DFT results

| compound | symmetry | case | lab value | theory | remark | result |
|---|---|---|---|---|---|---|
| stannite ZnCu$_2$SiTe$_4$ | No. 121 | - | - | DD-RSH-CAM with spin-orbit coupling | - | calculated excess of the least direct gap over the band gap by DD-RSH-CAM 0.13 eV |
| Ti$_{12}$CaSr$_7$O$_{32}$ | No. 8 | - | - | HSE | - | calculated band gap 4.54 eV |
| YIr2Si2 | I4/mmm | (105) surface | - | GGA-PBEsol | - | work function 4.08 eV |
| (0001) Pd$_7$Ca$_3$B$_2$ surface | No. 166 | - | - | the study of a molecule's splitting in DFT (r2SCAN, on a path from the gas that only a learned potential relaxed) | on (0001) | barrier to splitting gaseous H2S in r2SCAN 0.00 eV |
| hexagonal Pt$_3$U | - | - | bulk modulus = 209 GPa | r²SCAN | - | bulk modulus 204 GPa |
| TiCdLi$_2$O$_4$ | No. 91 | - | - | HSE | - | calculated band gap 4.38 eV |
| copper(I) phosphate (Cu$_3$PO$_4$) | No. 164 | (0001) facet | - | r²SCAN | - | ionization potential 4.93 eV |
| Zr$_3$MgBa$_2$O$_9$ | No. 123 | - | - | r2SCAN+rVV10 | - | density 5.53 g/cm³; energy above competing phases 252 meV/atom; cohesive energy 6.66 eV/atom |
| cobalt aluminum oxide (CoAl$_2$O$_4$) | No. 227 | neutral oxygen-site vacancy (VO) | - | r²SCAN | - | change of the net moment by a vacancy 0.00 μB |
| (11$\bar{2}$0) Ag$_5$Sr surface | No. 191 | - | - | r²SCAN | - | work function 3.73 eV |
| Bi$_3$O$_2$F$_5$ | No. 62 | - | - | r²SCAN | - | energy of formation -2.21 eV per atom |
| (110) Ga$_2$SiS surface | No. 122 | - | - | r²SCAN | - | ionization potential 5.34 eV |
| Ba3MoN4 | Pbca | - | - | HSE | - | calculated band gap 2.81 eV |
| (11$\bar{2}$0) ordered Mg$_{1.5}$Cd$_{1.5}$Rh surface | No. 160 | - | - | r²SCAN | - | work function 4.19 eV |
| Sc8As4Se3 | C2/m | - | - | r2SCAN+rVV10 | - | bulk modulus 84 GPa |
| Rh$_5$CrMg$_2$B$_2$ | No. 127 | - | - | r²SCAN | - | energy of formation -0.51 eV per atom |